Q: What does r²SCAN+rVV10 give for SiMe3Cl adsorbed on GaN(10-10), with one NH2 on each top Ga and one H on each top N (coverage 1.01 per nm², intact)?
A: The shortest adsorbate-surface Cl(ads)···H(surf) contact (non-bonded) is 2.82 Å.

Q: What does rev-vdW-DF2 give for an ordered monolayer of the thiol C12H23F3S (R-SH → RS* + ½ H2, R = 12,12,12-trifluorododecyl) on bare RuAl(110) (3.19 molecules per nm², 2 per cell) (remark: this kind of calculation missed its lab check; r2SCAN+rVV10's magnetism here may be an artefact; such changes were mostly too negative)?
A: The work-function modification Δϕ due to the coating is -0.09 eV.

Task: estimate the RPBE on r²SCAN geometries result for Cd diffusion by exchange with a vacancy in zirconium nitride (ZrN) (Fm-3m) (on Zr's site, paired with a vacancy of Zr, rich limits set by the pure elements or spontaneous vacancies, ignoring other compounds) (remark: the same calculation in r2SCAN missed its lab check; diffusion in real samples may be far faster).
Answer: activation energy for diffusion including vacancy formation in the zirconium-rich limit 5.66 eV and activation energy for diffusion including vacancy formation in the nitrogen-rich limit 3.69 eV

Task: estimate the r2SCAN result for diffusive transport of carbon along the Σ3[1-10](112) symmetric tilt GB in iridium (fcc) (remark: this method missed its lab check).
Answer: E<sub>segr</sub> vs the solute in its ground-state site in bulk Ir (<0 = bound) -1.06 eV